crystal, symmetry, system, theory, remark, density of states within about 0.2 eV of the Fermi level [states/eV per atom]
BaHfAu2Ga2, P-6m2, "(11-20) surface, 6.7 Å film", WC, -, 0.497
PdAu3Cu2In3, P-62m, "(10-10) surface, 13.2 Å film", hybrid DFT (HSE06), doubtful, 0.316